Computed values

gaseous trimethylphosphine (PMe3), P atom (bonded to 3 C), isolated gas-phase molecule
functional: r²SCAN ΔSCF on r²SCAN+rVV10 geometries
vacuum-referenced P 2p3/2 core-level binding energy calibrated against one experimental peak: 135.84 eV
EB(P 2p3/2) − EB(P 2p3/2 of P bonded to 3 H in gas-phase PH3): -1.20 eV
P 2p3/2 CLS in the initial-state approximation, relative to P bonded to 3 H in an isolated PH3 molecule: -0.45 eV
final-state contribution to the P 2p3/2 core-level shift relative to P bonded to 3 H in gas-phase PH3: -0.75 eV

dried amorphous SiO2 substrate with exposed, strained silicon sites and 1.4 × 10¹⁴ free OH groups per cm², P atom (bonded to 3 H, and to Si of the surface) of intact adsorbed PH3, at a coverage of 0.69/nm²
functional: HSE06 ΔSCF on r²SCAN+rVV10 geometries
remark: its lab check passed, but had no case like this; one small patch, and a learned potential made the glass; the surface is metastable, as it has a lower form
EB(P 2p3/2) (adsorbate-free surface E_vac = 0, calibrated to one experimental line): 138.63 eV

(2×2)-O/Ru(0001) (0.25 ML, hcp hollow), P atom (bonded to 3 H, and to Ru of the surface) of intact adsorbed PH3, at a coverage of 0.99/nm²
functional: r²SCAN ΔSCF on r²SCAN+rVV10 geometries
remark: its lab check passed, but had no case like this; at best metastable, as a reacted form is lower
binding energy Eb of the phosphorus 2p3/2 level with respect to the Fermi energy after calibration to one experimental line: 130.50 eV

am-Al2O3 with a surface F concentration of 7.2 at./nm², P atom (bonded to 3 H, and to Al of the surface) of intact adsorbed PH3, at a coverage of 0.90/nm²
functional: PBEsol ΔSCF on r²SCAN+rVV10 geometries
remark: its lab check passed, but had no case like this; one small patch, and a learned potential made the glass; the surface is metastable, as it has a lower form
EB(P 2p3/2) (adsorbate-free surface E_vac = 0, calibrated to one experimental line): 138.32 eV

gaseous tetrakis(trifluorophosphine)platinum (Pt(PF3)4), P atom (bonded to 3 F and Pt; one of 4 alike), isolated molecule
functional: HSE06 ΔSCF on r²SCAN+rVV10 geometries
remark: its lab check passed, but lacked some of these elements
vacuum-referenced P 2p3/2 core-level binding energy calibrated against one experimental peak: 141.48 eV
EB(P 2p3/2) − EB(P 2p3/2 of P bonded to 3 H in gas-phase PH3): 4.44 eV

bare Cu(111) surface, P atom (bonded to 3 C, and to Cu of the surface) of intact adsorbed PMe3, at a coverage of 1.14/nm²
functional: r²SCAN ΔSCF on r²SCAN+rVV10 geometries
remark: its lab check passed, but had no case like this
binding energy Eb of the phosphorus 2p3/2 level with respect to the Fermi energy after calibration to one experimental line: 130.92 eV

gaseous triethoxyphosphine (P(OEt)3), P atom (bonded to 3 O), isolated molecule
functional: HSE06 ΔSCF on r²SCAN+rVV10 geometries
vacuum-referenced P 2p3/2 core-level binding energy calibrated against one experimental peak: 138.07 eV
EB(P 2p3/2) − EB(P 2p3/2 of P bonded to 3 H in gas-phase PH3): 1.03 eV

gaseous tetrakis(trifluorophosphine)nickel (Ni(PF3)4), P atom (bonded to 3 F and Ni; one of 4 alike), isolated gas-phase molecule
functional: r²SCAN ΔSCF on r²SCAN+rVV10 geometries
remark: its lab check passed, but lacked some of these elements
vacuum-referenced P 2p3/2 core-level binding energy calibrated against one experimental peak: 141.14 eV
EB(P 2p3/2) − EB(P 2p3/2 of P bonded to 3 H in gas-phase PH3): 4.10 eV
P 2p3/2 CLS in the initial-state approximation, relative to P bonded to 3 H in an isolated PH3 molecule: 4.73 eV
final-state contribution to the P 2p3/2 core-level shift relative to P bonded to 3 H in gas-phase PH3: -0.63 eV